Calculated properties

Q: What does DFT-r2SCAN give for the Eu-Ir-Sn compound EuIrSn<sub>2</sub> in Cmcm?
A: The formation enthalpy is -0.66 eV/atom.

Task: estimate the DFT-r2SCAN result for La(CN<sub>2</sub>)F in Cmcm.
Answer: centroid of the La-projected phonon DOS 128 cm-1, centroid of the C-projected phonon DOS 876 cm-1, centroid of the N-projected phonon DOS 581 cm-1 and centroid of the F-projected phonon DOS 213 cm-1

Task: estimate the r2SCAN + spin-orbit coupling result for holes in the valence band of LaInPO in R-3m.
Answer: Seebeck coefficient S at T = 600 K and doping concentration 1e+18 cm⁻³ 677 μV K⁻¹, Seebeck coefficient S at T = 600 K and doping concentration 1e+19 cm⁻³ 479 μV K⁻¹, Seebeck coefficient S at T = 600 K and doping concentration 1e+20 cm⁻³ 282 μV K⁻¹ and Seebeck coefficient S at T = 600 K and doping concentration 1e+21 cm⁻³ 104 μV K⁻¹

Task: estimate the r2SCAN+rVV10 and r2SCAN result for Cd<sub>4</sub>TeSe<sub>3</sub> in R3m.
Answer: average ion-clamped dielectric constant 6.95

Q: What does DFT-r2SCAN give for Ba<sub>2</sub>Mn<sub>2</sub>OSe<sub>2</sub>F<sub>2</sub> in I4/mmm?
A: The specific heat capacity at constant volume c<sub>V</sub> (T = 298 K) is 0.352 J g⁻¹ K⁻¹.

Task: estimate the DFT-r2SCAN result for ZnIr<sub>2</sub>Se<sub>4</sub> (zinc iridium selenide) in Fd-3m.
Answer: optical dielectric constant 12.5, ionic permittivity 1.11, refractive index 3.53, birefringence Δn 0.000, reflectance in the transparent region below the gap 0.312 and optical polarizability 27.4 Å³ per formula unit

Q: What does r2SCAN+rVV10 give for Rb<sub>2</sub>PtTe<sub>2</sub> (rubidium platinum telluride) in Immm (300 K)?
A: The κ-weighted median phonon group velocity for transport along the least conductive direction is 1.0 km s⁻¹ and the median lifetime of the phonons responsible for heat conduction along the hardest heat-flow direction is 13 ps.

Task: estimate the DFT-r2SCAN result for ZrCuSi<sub>2</sub> (zirconium copper silicide) in P4/nmm.
Answer: superconducting gap parameter Δ 0.046 meV, London penetration length 54 nm, coherence length ξ 1800 nm, electronic specific heat coefficient γ including electron-phonon enhancement 4.6 mJ/(K² mol of formula units), sum of the spin-up and spin-down DOS at the Fermi energy 0.35 per eV per atom and ω<sub>p</sub> 4.3 eV